We ran r2SCAN meta-GGA on TiTa2Fe2CoAs3 (Imm2) and found that its volume per atom is 14.9 Å³ per atom.